First-principles data

- gaseous iPr-amd, name: the neutral radical of the N,N'-diisopropylacetamidinato ligand: ωB97X-D3(BJ) least positive Hirshfeld charge on one CH3 group 0.02 e, most positive Hirshfeld charge on one CH3 group 0.04 e, Hirshfeld charge on the C atom that bears no H 0.09 e, Hirshfeld charge on each N atom -0.14 e, Hirshfeld charge on each CH group 0.04 e, lowest Hirshfeld spin population on one CH3 group -0.02
- gaseous nacnac, name: the neutral radical of the N,N'-dimethyl-2,4-pentanediiminato ligand: ωB97X-D3(BJ) least positive Hirshfeld charge on one CH3 group 0.05 e, most positive Hirshfeld charge on one CH3 group 0.08 e, Hirshfeld charge on each N atom -0.18 e, least positive Hirshfeld charge on one C atom that bears no H 0.05 e, most positive Hirshfeld charge on one C atom that bears no H 0.06 e, Hirshfeld charge on the CH group 0.03 e
- gaseous AcOnBu, name: butyl acetate: ωB97X-D3(BJ) least positive Hirshfeld charge on one CH3 group 0.01 e, most positive Hirshfeld charge on one CH3 group 0.08 e, least positive Hirshfeld charge on one CH2 group 0.00 e, most positive Hirshfeld charge on one CH2 group 0.11 e, least positive Hirshfeld charge on one O atom -0.29 e, most positive Hirshfeld charge on one O atom -0.13 e
- gaseous Me-amd, name: the neutral radical of the N,N'-dimethylacetamidinato ligand: ωB97X-D3(BJ) least positive Hirshfeld charge on one CH3 group 0.05 e, most positive Hirshfeld charge on one CH3 group 0.09 e, Hirshfeld charge on each N atom -0.16 e, Hirshfeld charge on the C atom that bears no H 0.09 e, lowest Hirshfeld spin population on one CH3 group -0.02, highest Hirshfeld spin population on one CH3 group 0.08